Calculated properties

Within GGA-PBE, C2 Si1 Ti1 (No. 186) (remark: doubtful) is found to have a static relative permittivity of 19.4.
Br1 P1 Ti1 (No. 156) was studied in PBE+D3(BJ) (remark: doubtful), where its static relative permittivity equals 28.4.
Experiment gives unstrained KF (NaCl type, Fm-3m) a static permittivity of 5.5 (infrared reflectivity oscillator fit). KF (Fm-3m) (+1% uniaxial strain along [001]) was studied in PBE+D3(BJ), where its static relative permittivity equals 6.0.
Within GGA-PBEsol, beryllium selenate (No. 82) is found to have a static relative permittivity of 4.9.
Within GGA-PBE, Bi1 Ga2 La1 O6 (No. 146) is found to have a static relative permittivity of 42.8.
Al3 As2 In1 P2 (No. 156) was studied in GGA-PBEsol (remark: doubtful), where its static relative permittivity equals 12.1.
Bi1 Cl1 O2 Pb1 (No. 63) was studied in GGA-PBEsol, where its static relative permittivity equals 26.9.
Within GGA-PBEsol, Al1 Ga3 N4 (No. 38) is found to have a static relative permittivity of 9.9.
Measurements on Al2O3 (α, R-3c) at ambient pressure find a static permittivity of 10 (ceramic). aluminium oxide (No. 58) (at 4 GPa) was studied in GGA-PBE, where its static relative permittivity equals 8.9.
Within GGA-PBEsol, sodium magnesium fluoride (No. 62) is found to have a static relative permittivity of 7.6.
Within PBEsol+D3(BJ)-ATM, zinc-blende BeS (F-43m) is found to have a static relative permittivity of 7.2.
In experiments on unstrained MgTe (β, wurtzite, P63mc), the static permittivity is 6.1. wurtzite magnesium telluride (+3% biaxial strain in the (10-10) plane, other dimensions held) was studied in GGA-PBE, where its static relative permittivity equals 8.5.